Task: estimate the DFT-HSE06 result for orthorhombic Ru$_{3}$Pt in Imm2, #44 (shear strain of +1.5% between the [100] and [010] directions).
Answer: calculated band gap 0.00 eV